DFT results

Ti2Sn in Cmcm, No. 63, (001) facet, 6.6 Å thick film | PBEsol | mean density of states in a window of roughly ±0.2 eV centred on EF 1.784 states/eV per atom
Hf3Ti2C2N3 in Imm2, No. 44 | r2SCAN+SOC | mean density of states in a window of roughly ±0.2 eV centred on EF 0.295 states/eV per atom
BaAl2Sn2 in P4/nmm, No. 129, (100) facet, 7.6 Å thick film | r2SCAN+SOC | computed energy band gap 0.0 eV
stannite-type Cu2CdGeTe4, Mn atom occupying a Cd lattice site (MnCd), on 1 of 5 sublattice sites | HSE06+SOC | computed maximum bandgap in the neighbourhood of the Fermi energy 0.594 eV | computed highest occupied to lowest unoccupied eigenvalue gap 0.594 eV | net spin magnetization integrated over the cell 4.996 μ_B | largest on-site spin moment 4.476 μ_B | maximum absolute m_orb over all atomic sites 0.018 μ_B
SrPtZn in P-6m2, No. 187, Hg atom occupying a Zn lattice site (HgZn), on 1 of 8 sublattice sites | PET-OMat-S (machine-learned potential) | energy of substitution 0.4 eV
Ta2Nb2Ru in C2/m, No. 12 | r²SCAN | a 7.893 Å | unit cell dimension b 4.555 Å | lattice parameter c 5.392 Å | crystallographic density Dx 12.73 g/cm³ | average nearest-neighbor distance 2.766 Å | avg. distance from Nb to its 8 NNs 2.796 Å
Y3CuSiS7 in P6_3, No. 173, Sb atom occupying a S lattice site (SbS) (site 2 of 3), on 1 of 14 sublattice sites | LDA (remark: doubtful: it includes the strain energy of another functional's geometry) | energy of substitution 4.1 eV
InGa4NAs4 in Cm, neutral As-on-Ga antisite (site 4 of 4), 30-atom cell, from the pure elements | HSE06 (remark: doubtful: it includes the strain energy of another functional's geometry) | E_form 2.6 eV
Yb2O2S in P-3m1, neutral O vacancy, 30-atom cell | r²SCAN (remark: doubtful) | mean density of states in a window of roughly ±0.4 eV centred on EF 4.246 states/eV per atom
TiWRu3CoNi2 in P-4m2 | r²SCAN | a 3.703 Å | lattice parameter c 7.471 Å | crystallographic density Dx 11.53 g/cm³ | average nearest-neighbor distance 2.587 Å | avg. distance from Co to its 12 NNs 2.592 Å | avg. distance from Ni to its 12 NNs 2.626 Å
Cs2MgFeC6N6 in Fm-3m, No. 225, neutral C vacancy (VC), periodic cell with 32 atoms | PBEsol | net spin magnetization integrated over the cell 2 μ_B | largest on-site spin moment 1.117 μ_B
NbFe4B2 in Cmmm, No. 65, (100) facet, 6.7 Å thick film | MACE-MPA-0 (machine-learned potential) | surface energy γ 2.6 J/m²
CaPd4In2, slab cut parallel to the (100) plane, about 8 Å thick, orientation given in the ordered crystal's axes, with thallium in place of the outermost indium | LDA (remark: doubtful) | mean density of states in a window of roughly ±0.2 eV centred on EF 0.444 states/eV per atom
IrAlO4 in Cmmm, (100) surface, 9.3 Å film | r²SCAN (remark: doubtful) | mean density of states in a window of roughly ±0.2 eV centred on EF 0.440 states/eV per atom
MnRhCl6 in C2, sheet, 1 layer | r2SCAN+rVV10 | conduction band minimum below the vacuum level 6.4 eV
InGa2P2Sb in Cm, No. 8, neutral Ga vacancy (VGa) (next to 2 P and 2 Sb), periodic cell with 36 atoms | r²SCAN (remark: doubtful) | net spin magnetization integrated over the cell 0.309 μ_B | largest on-site spin moment 0.084 μ_B
MgSc3O in Pm-3m, neutral O vacancy, 40-atom cell, from the pure elements | LDA (remark: doubtful: it includes the strain energy of another functional's geometry) | E_form 7.4 eV
MoCuAl2 in Cmmm, No. 65, neutral N interstitial (N_i), periodic cell with 32 atoms | HSE06 | mean density of states in a window of roughly ±0.4 eV centred on EF 0.270 states/eV per atom
Ta4SnC2P in P-6m2, No. 187, (11-20) facet, 8.1 Å thick film | HSE06 | vacuum work function 4.2 eV
ordered CsMg0.5Cd0.5Sb0.75As0.25 in Fmm2, No. 42 | PET-OMat-S (machine-learned potential) | polycrystalline shear wave velocity 1.536 km/s | θD^el 152.3 K
Ti8Co6PdPt in P2/m | PBEsol (remark: doubtful) | mean density of states in a window of roughly ±0.4 eV centred on EF 1.206 states/eV per atom | spin polarization P close to the Fermi level 2.51 % | largest on-site spin moment 0.746 μ_B | mixing enthalpy with respect to R-3m Ti4Co3Pt and R-3m Ti4Co3Pd 0.922 meV per atom
SrLaCoH6 in F-43m, No. 216, (110) facet, 10.3 Å thick film | r²SCAN | magnetization M 0.2 μB per atom
PdAuBi4 in P2_1/c, No. 14 | HSE06 | mean density of states in a window of roughly ±0.4 eV centred on EF 0.417 states/eV per atom
SrCd2SbBi in Cm, No. 8 | PBEsol | volume per atom 31 Å3/atom